Calculated properties

cesium hexafluorovanadate(V) [R-3m, rhombohedral] | r2SCAN | formation energy from the elements -3.10 eV/atom
SbY<sub>2</sub> [P4/nmm, tetragonal] | r2SCAN+rVV10 | formation energy from the elements -0.99 eV/atom
CaCeK<sub>2</sub>Se<sub>4</sub> [P2/m, monoclinic] | r2SCAN+rVV10 | formation energy from the elements -1.89 eV/atom
RbSe<sub>6</sub>Th<sub>2</sub> [Immm, orthorhombic] | r2SCAN+rVV10 | formation energy from the elements -1.70 eV/atom
Co2Zn [C2/m] | r2SCAN | formation energy from the elements 0.04 eV/atom
BiAuF6 [P41212] | r2SCAN | formation energy from the elements -1.90 eV/atom
Al<sub>4</sub>NiZr [Cmcm, orthorhombic] | r2SCAN | formation energy from the elements -0.52 eV/atom
Tb4HfAl15 [R-3m] | r2SCAN | formation energy from the elements -0.44 eV/atom
Au<sub>3</sub>Br<sub>4</sub>ClRb<sub>8</sub> [R-3m, rhombohedral] | r2SCAN+rVV10 | formation energy from the elements -1.32 eV/atom
IrNi<sub>4</sub>Sc<sub>5</sub> [P4/mmm, tetragonal] | r2SCAN | formation energy from the elements -0.60 eV/atom
GdDyBr6 [C2] | r2SCAN+rVV10 | formation energy from the elements -2.11 eV/atom
C<sub>8</sub>H<sub>18</sub>Cl<sub>3</sub>FeN<sub>2</sub>O<sub>6</sub> [C2, monoclinic] | r2SCAN+U+rVV10 | formation energy from the elements -0.61 eV/atom